Computed values

We ran HSE06 ΔSCF on r2SCAN+rVV10 geometries on a Co atom (bonded to 7 C, and to Si of the surface) of intact adsorbed CoCp(CO)2 on bare β-Si3N4(0001) (coverage 0.67 per nm²) (remark: its lab check passed, but had no case like this; the surface is metastable, as it has a lower form; its calibration, in a metal, may not carry over; less sure for a transition metal in a compound) and found that its core-level Co 2p3/2 binding energy (from the vacuum level of the adsorbate-free surface, calibrated to one measured line) is 786.17 eV. We ran r2SCAN meta-GGA on zirconium-doped Zn2SnO4 (P4122) (Zr on 6.25% of Sn sites, 7.7 × 10²⁰ Zr atoms per cm³) (neutral dopants arranged periodically, fixed undoped r2SCAN cell, without spin-orbit interaction) (remark: not checked against measurements) and found that its shift of the valence band edge on doping (aligned at the host's cores) is -0.005 eV, its spectral weight kept by the valence band edge is 99 %, its share of the valence band edge on Zr is 0.0 %, its shift of the conduction band edge on doping (aligned at the host's cores) is 0.084 eV, its spectral weight kept by the conduction band edge is 97 % and its share of the conduction band edge on Zr is 0.4 %. We ran RPBE on interphase-boundary diffusion of Mn along coincidence-matched Rh(111)/β-Si3N4(0001) (domain-matched at 25:3 surface unit cells, 30° twist, Si3N4 carrying strains of 2% and 2%) (remark: the same calculation in r2SCAN missed its lab check; an idealized interface) and found that its segregation energy from its most stable site in bulk Rh (negative if bound) is -0.33 eV. When rearranged fluorinated h-La2O3(0001) (with F) with 0.8 nm⁻² of O each swapped for 2 F (periodic surface cell, 1.20 nm² in area) is calculated with r2SCAN+rVV10, the shift of the vacuum level from the unmodified surface (against the potential deep in the slab) is 0.01 eV.